Calculated properties

Calculations on interstitial-type O defect near the boundary of non-crystalline SiO2 on non-crystalline InGaZnO4 (amorphous InGaZnO4 layer, 3.7 Å away from interface 1, bonded to 1 oxygen when the charge is +2, and to 2 gallium and 1 indium when it is -2) with HISS (remark: one site in one model; a metastable level in HSE06; includes a wider rearrangement of the stack; not converged with the cell's size; its depth differs with its charge; the same calculation in HSE06 missed its lab check) yield a thermodynamic transition level ε(+2/+1) relative to the valence band maximum of amorphous InGaZnO4 of 2.49 eV and a thermodynamic transition level ε(-1/-2) relative to the valence band maximum of amorphous InGaZnO4 of 2.13 eV.